cubic W3Au (Pm-3n) / r²SCAN / mass per unit volume 19.39 g/cc / mean distance to the closest neighbouring atom 2.596 Å / lattice parameter a 5.042 Å / average distance from W to its 14 nearest neighbors 2.930 Å